FeAl (iron monoaluminide) in Pm-3m, Zn_Al, 1 in 16
functional: PET-OMat-S (machine-learned potential)
substitution energy: 1.15 eV

Au4NI in I-4m2
functional: r2SCAN
enthalpy of formation: 0.55 eV per atom

ZrSn3S8 in C2/m
functional: LDA
remark: doubtful: the gap is so narrow that the bands may be inverted
hole conductivity effective mass (directional harmonic mean): 0.561 m_0

YNbO4 (yttrium orthoniobate) in P2/c, (010) face, 10.8 Å film
functional: PBEsol
ionization energy: 7.06 eV

(110)-oriented LuReNiAl surface in F-43m, 4.4 Å film
functional: PBE
work function φ: 2.88 eV

(111)-oriented W3Ag surface in Pm-3m, 9.2 Å film
functional: WC
average DOS within approximately ±0.2 eV of the Fermi level: 0.935 states/eV per atom

Na4MnNiCl8 in P2/m
functional: HSE06
magnetic moment per atom: 0.50 μB per atom

InSb, (110) film, about 9 Å thick, with P for the outermost Sb
functional: PBE
mean nearest-neighbor separation: 2.674 Å
vertical height h between the lowest and highest atoms: 6.846 Å
distance from a substituent to the closest unsubstituted atom of the slab: 2.579 Å

GaAl5N3As3 in P3m1, Hg_Al (site 5 of 5), 5% Hg
functional: PBEsol
average DOS within approximately ±0.4 eV of the Fermi level: 0.105 states/eV per atom

In2AlP3 in P-3m1, neutral In_P (next to 6 In), 24-atom cell
functional: vdW-DF-cx
average DOS within approximately ±0.4 eV of the Fermi level: 0.331 states/eV per atom

InGaPAs in R3m, (11-20) surface, 8.3 Å film
functional: PBEsol
electron affinity χ: 3.78 eV

ZnAl2O4 spinel in Fd-3m, neutral Zn vacancy, 28-atom cell
functional: LDA
total spin magnetic moment of the cell: 2 μ_B
largest on-site spin moment: 0.449 μ_B

SrCdF4 in R-3m
functional: LDA
enthalpy of formation: -3.37 eV per atom

(100)-oriented PbSn3O8 surface in Cmmm, 6.8 Å film
functional: PBE+D3
remark: doubtful: it includes the strain energy of another functional's geometry
surface energy γ: 1.09 J m⁻²

MoRe3S4Te4 in R3m, Br_S (next to 3 Re), 1 in 8
functional: r2SCAN
unit-cell parameter a: 7.174 Å
lattice parameter c: 17.78 Å
average bond length at the dopant site (3 nearest neighbors): 2.518 Å
relative variation of the volume per atom: 0.589 %

Mg3Cd3Te5Se in Cm
functional: PBE
calculated electronic band gap: 1.34 eV

BiSbSe3 in R3m, two-dimensional structure, 2 layers
functional: rev-vdW-DF2
cleavage energy E_cl: 0.37 J m⁻²

ZrTiO4 in I-4m2, (100) surface, 7.8 Å film
functional: r2SCAN+D3(BJ)
ionization energy: 7.03 eV

(100)-oriented AlB2N3 surface in Imm2, 8.2 Å film
functional: LAK
calculated electronic band gap: 2.96 eV

(010)-oriented SnSi2CGe2 surface in Cm, 3.7 Å film
functional: LDA
remark: doubtful: it includes the strain energy of another functional's geometry
surface energy γ: 0.86 J m⁻²

Cu2Sb (dicopper antimonide) in P4/nmm, Ag_Cu (12-fold site), under -1.5% of biaxial strain in the (001) plane, 1 in 16
functional: PBE+D3(BJ)
average DOS within approximately ±0.4 eV of the Fermi level: 0.305 states/eV per atom

ordered GeS0.25Se0.75, I_S in a sheet, 1 in 4
functional: MS2
work function φ: 4.20 eV

ordered SbSBr0.5I0.5 in Pmn2_1, two-dimensional structure, 2 layers
functional: PET-OMat-S+D3(BJ) (machine-learned potential)
cleavage energy E_cl: 0.47 J m⁻²

(100)-oriented LaMnSi surface in P4/nmm, 8.0 Å film
functional: PBEsol
mean nearest-neighbor separation: 2.481 Å
film thickness (nucleus to nucleus): 6.052 Å
smallest interatomic separation: 2.302 Å